{"formula": "Fr2 S3 U1", "sg": "C2/m", "xc": "r²SCAN+rVV10", "me* [m₀]": 16.00}
{"formula": "Fe1 Se4 Ta1", "sg": "Pmn2₁", "xc": "r²SCAN+rVV10", "average net Bader charge per Fe atom [e]": 0.64, "average net Bader charge per Ta atom [e]": 1.79, "average net Bader charge per Se atom [e]": -0.61}
{"formula": "C₁₇H₁₃CuN₃O₆", "sg": "C2", "xc": "r²SCAN+rVV10", "bulk/shear modulus ratio": 2.06, "vl [km/s]": 4.53, "transverse sound velocity [km/s]": 2.46, "Debye velocity [km/s]": 2.74, "Debye temperature TD [K]": 387, "κL,min [W m-1 K-1]": 1.2}
{"formula": "Sn1 Zn1 Zr4", "sg": "P4/mcc", "xc": "DFT-r2SCAN", "N_4d(EF) of Zr in states/(eV·Zr atom)": 1.19, "N_3d(EF) of Zn in states/(eV·Zn atom)": 0.031, "N_5s(EF) of Sn in states/(eV·Sn atom)": 0.018, "N_5p(EF) of Sn in states/(eV·Sn atom)": 0.16}